{"formula": "TaCaSrBaO6", "sg": "Cm", "xc": "PBEsol", "density of states within about 0.4 eV of the Fermi level [states/eV per atom]": 0.894}
{"formula": "infinite-layer CuCaO2", "xc": "r2SCAN+D3(BJ)+SOC", "density of states within about 0.4 eV of the Fermi level [states/eV per atom]": 0.172}
{"formula": "AuMg2Ba", "sg": "R3m", "xc": "r2SCAN+D3(BJ)-ATM", "density of states within about 0.4 eV of the Fermi level [states/eV per atom]": 0.680}
{"formula": "Sr9In3O2", "sg": "P-3m1", "xc": "HSE12", "density of states within about 0.4 eV of the Fermi level [states/eV per atom]": 0.658}
{"formula": "TaSeS", "sg": "Cm", "xc": "rVV10", "density of states within about 0.4 eV of the Fermi level [states/eV per atom]": 0.496, "energy of mixing from TaS2 and TaSe2 in the R-3m structure [meV/atom]": -0.735}
{"formula": "Al2NiCo7Sc2", "sg": "Cmm2", "case": "small pair separation", "xc": "optPBE-vdW", "density of states within about 0.4 eV of the Fermi level [states/eV per atom]": 1.190, "spin polarisation near the Fermi level [%]": -41.26, "net spin moment of the cell [μB]": 12.14, "largest spin moment on one atom [μB]": 1.037}
{"formula": "Sc2Ba3O7", "sg": "I4/mmm", "case": "neutral Ba vacancy (V_Ba) (9-fold site), calculated in a cell of 60 atoms", "xc": "PBEsol", "remark": "doubtful: a missing or small moment may come from starting with too little spin, or none", "density of states within about 0.4 eV of the Fermi level [states/eV per atom]": 0.994}
{"formula": "Sn2Si6C7Ge", "sg": "Cm", "xc": "HSE06", "density of states within about 0.4 eV of the Fermi level [states/eV per atom]": 0.037}